reaction Ni(CH2CHCH2)(Cp)* → Ni(CH2CHCH)(Cp)* + H* on Ni(111) by optB88-vdW//rev-vdW-DF2 (remark: this method puts whole depositions too far uphill) => reaction energy for separately adsorbed reactants and products -1.55 eV